DFT results

CsIrP in P4/nmm; vdW-DF3-opt2; heat of formation: -0.55 eV/atom
potassium orthosilicate in P-421c, #114; DFT-r2SCAN; heat of formation: -2.16 eV/atom
ZrSeS in C2/m, #12; r²SCAN+rVV10; heat of formation: -1.61 eV/atom
BaLaAu2Ge2 in P-3m1, #164; DFT-PBE; heat of formation: -0.78 eV/atom
Dy2GeMoO8 in I-4m2, #119; DFT-r2SCAN; heat of formation: -2.86 eV/atom
Nd4CdS5F4 in P4/nmm, #129; DFT-r2SCAN; heat of formation: -2.98 eV/atom
KCu3S2 in C2/m, #12; DFT-r2SCAN; heat of formation: -0.55 eV/atom
Rb2ThH6 in P-62m; DFT-r2SCAN; heat of formation: -0.41 eV/atom
CsAgBr2 in Cmcm, #63; r²SCAN+rVV10; heat of formation: -1.25 eV/atom
Rb2SeF6 in Fm-3m, #225; r²SCAN+rVV10; heat of formation: -2.42 eV/atom
CsBa2PtAg5 in P-6m2, #187; DFT-r2SCAN; heat of formation: -0.24 eV/atom
SmPt2B2C in P4/mmm, #123; DFT-r2SCAN; heat of formation: -0.68 eV/atom
BaIrSi3 in I4mm; DFT-PBE; heat of formation: -0.54 eV/atom
TiMoN2 in P63/mmc, #194; DFT-r2SCAN; heat of formation: -1.04 eV/atom
Na3BiS4 in P-421c; r²SCAN+rVV10; heat of formation: -0.80 eV/atom
TiGe2N4 in P-3m1, #164; r²SCAN+rVV10; heat of formation: -0.69 eV/atom
BaNiP in Cmce, #64; DFT-r2SCAN; heat of formation: -1.02 eV/atom
CoBe in Pm-3m, #221; DFT-PBE; heat of formation: -0.30 eV/atom
LiInTe2O8 in C2/c, #15; DFT-r2SCAN; heat of formation: -1.39 eV/atom
TmTa3S6 in R32, #155; DFT-r2SCAN; heat of formation: -1.55 eV/atom
PrAg2Ge2 in I4/mmm, #139; DFT-r2SCAN; heat of formation: -0.47 eV/atom
P2O5 in Fdd2; DFT-r2SCAN; heat of formation: -2.11 eV/atom [experiment: formation enthalpy = -3096 kJ/mol for P4O10 (orthorhombic, 298 K)]
monoclinic aluminium niobate; DFT-r2SCAN; heat of formation: -3.09 eV/atom
ScRu4B4 in I41/acd, #142; DFT-r2SCAN; heat of formation: -0.50 eV/atom